{"compound": "α-Al2O3", "space_group": "R-3c", "system": "Ge on Al's site next to Ge on Al's site, charge -1, spin 1/2, about C1 symmetry, nucleus: O with 3 Al at 1.82 to 1.94 Å and 1 Ge at 2.04 Å, 2.04 Å from the atom with the most spin", "method": "r²SCAN on HSE06 geometries", "remark": "this charge is never the stable one", "eQV_zz/h at the ¹⁷O nucleus [MHz]": 2.15, "N↑ − N↓ in the atom's Voronoi cell [electrons]": 0.157}
{"compound": "monoclinic hafnium dioxide", "space_group": "P2_1/c, No. 14", "system": "In_Hf-Si_Hf, charge 0, spin 1/2, about C1 symmetry, nucleus: O with 1 O at 2.10 Å and 3 Hf at 2.10 to 2.16 Å, 2.1 Å from the atom with the most spin", "method": "r²SCAN on HSE06 geometries", "remark": "a lower, rearranged state exists", "eQV_zz/h at the ¹⁷O nucleus [MHz]": -5.86, "N↑ − N↓ in the atom's Voronoi cell [electrons]": 0.448}
{"compound": "m-zirconium oxide", "system": "Tc_Zr, charge -3, spin 1, about C1 symmetry, nucleus: O with 1 Tc at 2.07 Å and 3 Zr at 2.09 to 2.25 Å, 2.07 Å from the atom with the most spin", "method": "r²SCAN on HSE06 geometries", "remark": "this charge is never the stable one; the ground state is unsure", "eQV_zz/h at the ¹⁷O nucleus [MHz]": -1.84, "N↑ − N↓ in the atom's Voronoi cell [electrons]": 0.068}
{"compound": "wurtzite ZnO", "space_group": "P63mc", "system": "Tc on Zn's site, charge +2, spin 1/2, about Cs symmetry, nucleus: O with 1 Tc at 1.84 Å and 3 Zn at 2.08 to 2.19 Å, 1.84 Å from the atom with the most spin", "method": "r²SCAN on HSE06 geometries", "remark": "the ground state is unsure", "eQV_zz/h at the ¹⁷O nucleus [MHz]": 3.12, "N↑ − N↓ in the atom's Voronoi cell [electrons]": 0.093}
{"compound": "hafnium orthosilicate", "space_group": "I4_1/amd, No. 141", "system": "Cu_Hf, charge -1, spin 1, about C2v symmetry, nucleus: O with 1 Si at 1.63 Å, 1 Cu at 1.99 Å and 1 Hf at 2.26 Å, 1.99 Å from the atom with the most spin, mean of 2 alike", "method": "r²SCAN on HSE06 geometries", "eQV_zz/h at the ¹⁷O nucleus [MHz]": 4.56, "N↑ − N↓ in the atom's Voronoi cell [electrons]": 0.119}
{"compound": "hafnium zirconate", "space_group": "Pc, No. 7", "system": "Ti_Hf-H_i, polar orthorhombic phase, Hf and Zr in alternate (001) planes, charge -2, spin 1/2, about C1 symmetry, nucleus: O with 1 Hf at 2.02 Å, 1 Ti at 2.12 Å and 1 Zr at 2.13 Å, 2.12 Å from the atom with the most spin", "method": "r²SCAN on HSE06 geometries", "eQV_zz/h at the ¹⁷O nucleus [MHz]": 1.57, "N↑ − N↓ in the atom's Voronoi cell [electrons]": 0.016}
{"compound": "α-quartz silicon dioxide", "system": "Ir_i, charge +2, spin 1/2, about C1 symmetry, nucleus: O with 2 Si at 1.68 to 1.69 Å and 1 Ir at 2.07 Å, 2.07 Å from the atom with the most spin", "method": "r²SCAN on HSE06 geometries", "eQV_zz/h at the ¹⁷O nucleus [MHz]": 6.25, "N↑ − N↓ in the atom's Voronoi cell [electrons]": 0.003}